First-principles data

We ran LDA + Kubo-Greenwood on PBEsol geometries on Ta randomly substituted for Al in NiAl (Pm-3m) (12% Al-site defects, equivalent to 6.1 in every 100 lattice sites, spins initialized ferromagnetically, lattice vibrations neglected, direction-averaged) and found that its residual electrical resistivity of the up-spin subband alone (initial moments taken as spin up) is 130 micro-ohm cm and its spin-down residual resistivity (spin antiparallel to the initial moments) is 130 micro-ohm cm. When randomly distributed Zr vacancies in Zr₄Al₃ (P6/mmm) (11% Zr-site defects, equivalent to 6.2 in every 100 lattice sites, spins initialized ferromagnetically, lattice vibrations neglected, direction-averaged) is calculated with LDA + Kubo-Greenwood on PBEsol geometries (remark: many defects may have changed form on relaxing; relaxed without spin), the residual electrical resistivity of the up-spin subband alone (initial moments taken as spin up) is 240 micro-ohm cm and the spin-down residual resistivity (spin antiparallel to the initial moments) is 240 micro-ohm cm.